DFT results

We ran r²SCAN+rVV10 with PBEsol's Born charges and ε∞ on perovskite CaTiO3 with 4 Nd for Ca and 4 Al for Ti in 8 formula units (one quasi-random cell, stress-free, space group P1, pseudocubic axes a ≤ b ≤ c, single domain at 0 K and fixed strain) (remark: this method missed its lab check; the perovskite cell's tilts and polarity may come from its cation order; the cell is polar, so this may be a frozen ferroelectric's response; r2SCAN+rVV10 overestimates undoped CaTiO3's permittivity) and found that its permittivity between fields of ±1 MV/cm (along a) is 40.4, its polarization induced by 1 MV/cm (along a, in the stiffer sense) is 3.47 μC/cm², its energy density stored at 1 MV/cm (along a, in the stiffer sense) is 1.71 J/cm³, its polarization induced by 1 MV/cm (along a, in the softer sense) is 3.50 μC/cm² and its energy density stored at 1 MV/cm (along a, in the softer sense) is 1.73 J/cm³. We ran r²SCAN+rVV10 with PBEsol's Born charges and ε∞ on a 16-formula-unit rock-salt MgO cell with 2 Ga on the Mg sublattice and 1 empty Mg site (lowest-energy ordering found, stress-free, I4/mmm symmetry, pseudocubic a ≤ b ≤ c, single-domain clamped crystal at 0 K) (remark: not checked against measurements; r2SCAN+rVV10 misses the rise in permittivity seen in real (Be,Mg)O films) and found that its permittivity between fields of ±1 MV/cm (along c) is 13.7, its polarization induced by 1 MV/cm (along c) is 1.13 μC/cm² and its energy density stored at 1 MV/cm (along c) is 0.56 J/cm³. When anatase TiO2:Ga,V (1 Ga and 1 V at Ti sites, 16-formula-unit cell) (stress-free P1 cell, most stable atomic arrangement found, axes from the ideal anatase lattice (a ≤ b), evaluated for a single domain at 0 K with strain clamped) is calculated with DFT-PBEsol (remark: the same calculation in r2SCAN+rVV10 missed its lab check; the cell is polar, so this may be a frozen ferroelectric's response), the permittivity between fields of ±1 MV/cm (along a) is 58.8, the polarization induced by 1 MV/cm (along a, in the stiffer sense) is 4.82 μC/cm², the energy density stored at 1 MV/cm (along a, in the stiffer sense) is 2.37 J/cm³, the polarization induced by 1 MV/cm (along a, in the softer sense) is 5.42 μC/cm² and the energy density stored at 1 MV/cm (along a, in the softer sense) is 2.82 J/cm³. When a coherent periodic TiO2/SnO2 multilayer in the anatase structure with (100)-oriented layers (2 and 2 cation planes in turn, stress-free, space group Pmna, the ideal anatase cell's axes, single domain at 0 K and fixed strain) is calculated with r²SCAN+rVV10 with PBEsol's Born charges and ε∞ (remark: this method missed its lab check), the permittivity between fields of ±1 MV/cm (normal to the layers) is 17.7, the polarization induced by 1 MV/cm (normal to the layers) is 1.48 μC/cm² and the energy density stored at 1 MV/cm (normal to the layers) is 0.74 J/cm³. We ran DFT (LDA) on rutile TiO2 with 1 Sc for Ti and 1 Sb for Ti in 16 formula units (lowest arrangement found, stress-free, space group Fmmm, the ideal rutile cell's axes a ≤ b, single domain at 0 K and fixed strain) (remark: the same calculation in r2SCAN+rVV10 missed its lab check; functionals disagree on whether it's polar; undoped rutile TiO2 comes out much too soft) and found that its permittivity between fields of ±1 MV/cm (along b) is 182, its polarization induced by 1 MV/cm (along b) is 16.05 μC/cm² and its energy density stored at 1 MV/cm (along b) is 6.07 J/cm³. We ran DFT (LDA) on Bi-substituted SrZrO3 perovskite (2 Bi replacing Sr, 1 Sr vacancy, 8-f.u. cell) (lowest-energy configuration found, zero stress, space group Pm, pseudocubic axes a ≤ b ≤ c, single-domain response at 0 K and constant strain) (remark: not checked against measurements; the cell is polar, so this may be a frozen ferroelectric's response) and found that its permittivity between fields of ±1 MV/cm (along a) is 46.1, its polarization induced by 1 MV/cm (along a) is 3.99 μC/cm² and its energy density stored at 1 MV/cm (along a) is 1.99 J/cm³. When BaZrO3 perovskite with 2 Ta on Zr sites and 1 barium vacancy per 8 f.u. (lowest-energy ordering found, stress-free, R-3m symmetry, pseudocubic a ≤ b ≤ c, single-domain clamped crystal at 0 K) is calculated with r²SCAN+rVV10 with PBEsol's Born charges and ε∞ (remark: not checked against measurements), the permittivity between fields of ±1 MV/cm (along c) is 52.1, the polarization induced by 1 MV/cm (along c) is 4.53 μC/cm² and the energy density stored at 1 MV/cm (along c) is 2.22 J/cm³. We ran DFT-PBEsol on perovskite BaTiO3 with 1 W for Ti and 1 Ba vacancy in 8 formula units (lowest arrangement found, stress-free, space group R3m, pseudocubic axes a ≤ b ≤ c, single domain at 0 K and fixed strain) (remark: the same calculation in r2SCAN+rVV10 missed its lab check; seems to include a switch that may be irreversible; the cell is polar, so this may be a frozen ferroelectric's response) and found that its permittivity between fields of ±1 MV/cm (along c) is 130, its polarization induced by 1 MV/cm (along c, in the stiffer sense) is 5.90 μC/cm², its energy density stored at 1 MV/cm (along c, in the stiffer sense) is 2.55 J/cm³, its polarization induced by 1 MV/cm (along c, in the softer sense) is 17.02 μC/cm² and its energy density stored at 1 MV/cm (along c, in the softer sense) is 7.92 J/cm³.